Calculated properties

SrCu2Si [P63/mmc] by PBEsol → lowest optical phonon at the zone centre (negative if imaginary) 52.12 cm⁻¹, resistivity from phonons at 300 K (in the basal plane) 11.37 μΩ cm, resistivity from phonons at 300 K (along c) 34.22 μΩ cm, electron-phonon coupling constant λ 0.328, electrons' mean free path at 300 K 10.62 nm
RbSnAlF6 [P1] by AM05 → theoretical smallest direct gap 4.922 eV
ordered In0.6Ga0.4P0.8As0.2 [Imm2] by r²SCAN-L → volume 24.0 Å³ per atom
Au2SnInSb [P3m1] by PBEsol → volume 23.9 Å³ per atom
Hf2Ta3VC6 [P-3m1] by SCAN (remark: doubtful: it includes the strain energy of another functional's geometry) → formation energy -0.78 eV per atom
Sn3PbSi [R3m] by r²SCAN+SOC (remark: doubtful: it includes the strain energy of another functional's geometry) → formation energy 0.18 eV per atom
BeAg2SnTe3Se [P1] by r2SCAN → formation energy -0.29 eV per atom
ordered Mg0.5Hg0.5Se [Pmn21] by r2SCAN → formation energy -0.80 eV per atom